DFT results

InGaAlAs3 (Imm2), neutral In-on-Ga antisite, 30-atom cell, from the pure elements
functional: MACE-MPA-0 (machine-learned potential)
energy of formation: 0.3 eV

Ta2WMoC4 (Amm2), neutral point defect V_C (next to 2 Mo, 3 Ta and 1 W), pure-element reservoirs, 24-atom supercell
functional: r2SCAN meta-GGA
energy of formation: 1.4 eV

Si5C2Ge3 (C2), neutral point defect V_Si (site 1 of 3), pure-element reservoirs, 30-atom supercell
functional: SevenNet-l3i5 (machine-learned potential)
energy of formation: 2.0 eV

TiMoSeTe3 (P3m1), neutral Se vacancy, 24-atom cell, from the pure elements
functional: DFT-LDA
remark: doubtful: it includes the strain energy of another functional's geometry
energy of formation: 1.8 eV

In6PAs5 (P1), neutral point defect V_As (site 2 of 5), pure-element reservoirs, 24-atom supercell
functional: DFT-LDA
remark: doubtful: it includes the strain energy of another functional's geometry
energy of formation: 2.6 eV

Mo2SeTe3 (P3m1), neutral point defect Se_Mo (next to 3 Se and 3 Te), pure-element reservoirs, 24-atom supercell
functional: MACE-MPA-0 (machine-learned potential)
remark: doubtful: it includes the strain energy of another functional's geometry
energy of formation: 3.3 eV

CdZn2Se3 (P63mc), neutral Cd vacancy, 48-atom cell, from the pure elements
functional: DFT (PBEsol)
remark: doubtful
energy of formation: 2.7 eV

MnO (R-3m), neutral point defect V_Mn, O-rich environment, 28 atoms per supercell
functional: DFT (PBE)
energy of formation: -2.5 eV

HfZr2Ti2N5 (Cm), neutral point defect V_Ti (site 1 of 2), pure-element reservoirs, 30-atom supercell
functional: r2SCAN meta-GGA
energy of formation: 2.2 eV

α-cristobalite SiO2 (P41212), neutral Si vacancy, 24-atom cell, Si-rich
functional: DFT (PBE)
energy of formation: 15.7 eV

Al4Se3S (P3m1), neutral point defect V_Se (site 3 of 3), pure-element reservoirs, 32-atom supercell
functional: PBE+D3(BJ)
energy of formation: 3.2 eV

ZrSe3 (P21/m), neutral Se interstitial, 32-atom cell, Se-rich
functional: DFT-LDA
remark: doubtful: it includes the strain energy of another functional's geometry
energy of formation: 1.6 eV

Hf2GeSiO8 (I-4), neutral O vacancy (next to 1 Si), 24-atom cell, from the pure elements
functional: DFT (PBEsol)
remark: doubtful
energy of formation: 6.0 eV

FeB-type TiSi (Pnma), neutral point defect Ti_Si, Ti-rich environment, 32 atoms per supercell
functional: DFT (PBE)
energy of formation: 1.2 eV

Hf3Ni2Si3 (Cmcm), neutral point defect Hf_i, pure-element reservoirs, 48-atom supercell
functional: DFT-LDA
energy of formation: 4.1 eV

Ge7C (P3m1), neutral point defect V_C, C-rich environment, 32 atoms per supercell
functional: DFT-LDA
remark: doubtful: it includes the strain energy of another functional's geometry
energy of formation: -2.2 eV

LiRuGa4 (P4/mmm), neutral point defect V_Ga, pure-element reservoirs, 24-atom supercell
functional: DFT-LDA
remark: doubtful: it includes the strain energy of another functional's geometry
energy of formation: 1.5 eV

CdSiMoO6 (P312), neutral point defect V_O, pure-element reservoirs, 27-atom supercell
functional: DFT (PBEsol)
energy of formation: 3.8 eV

ZrSiC2 (R3m), neutral point defect O_i, pure-element reservoirs, 28-atom supercell
functional: DFT (PBEsol)
energy of formation: -2.5 eV

Ni2Si (Fm-3m), neutral point defect V_Ni, Ni-rich environment, 24 atoms per supercell
functional: SevenNet-l3i5 (machine-learned potential)
energy of formation: 1.1 eV

BiSbTe3 (P1), neutral Bi vacancy (site 1 of 3), 30-atom cell, from the pure elements
functional: r2SCAN+D3(BJ)
remark: doubtful: it includes the strain energy of another functional's geometry
energy of formation: 1.7 eV

CdZnS2 (P3m1), neutral Zn vacancy (site 2 of 2), 32-atom cell, from the pure elements
functional: PET-OMat-S (machine-learned potential)
energy of formation: 3.8 eV

SC16 AlAs, neutral point defect Al_i, Al-rich environment, 32 atoms per supercell
functional: r2SCAN meta-GGA
remark: doubtful: it includes the strain energy of another functional's geometry
energy of formation: 3.1 eV

In3Al2P2As3 (Cm), neutral As vacancy (site 2 of 3), 30-atom cell, from the pure elements
functional: DFT-LDA
remark: doubtful: it includes the strain energy of another functional's geometry
energy of formation: 3.8 eV